crystal	space group	case	theory	minimum optical phonon frequency ω_min at the Γ point (imaginary modes negative) [cm⁻¹]
InAl3O6	Pm	-	MACE-MPA-0 (machine-learned potential)	90.66
cubic Laves phase CaAl2	-	pressurized to 2 GPa	PBEsol	189.2
1T-PtSe2	P-3m1	+2.4% biaxial strain in (0001), no Poisson relaxation	vdW-DF-C09	152.2
GeSi4C5	I-4	-	PET-MAD-S 1.6 (machine-learned potential)	278.6